Calculations on Mo2AgLaO8 in I-4, tetragonal (under 10 GPa pressure) with MS1 yield a computed band gap of 2.3 eV.
With vdW-DF3-opt1, we obtain for Na4TlI5 in Immm a computed band gap of 3.0 eV.
Calculations on LaCuAl in P-62m with hybrid DFT (HSE06) yield a computed band gap of 0.0 eV.
Calculations on Pb3SeTe2 in Immm, orthorhombic ((001) plane strained biaxially by +2%) with hybrid DFT (HSE06) yield a computed band gap of 0.9 eV.
With hybrid DFT (HSE06), we obtain for WHfSe2Te2 in P3m1, trigonal (using the VWSe2Te2 cell parameters) a computed band gap of 0.0 eV.
Calculations on AgTaHf in P4/nmm, tetragonal with DFT (r2SCAN) yield a computed band gap of 0.0 eV.
Calculations on AuAgLi6O2 in P-6m2, hexagonal with hybrid DFT (HSE06) yield a computed band gap of 0.2 eV.
Calculations on AuScGe in F-43m, cubic ([111] axis strained uniaxially by -0.8%) with evGW0@r2SCAN yield a computed band gap of 0.4 eV.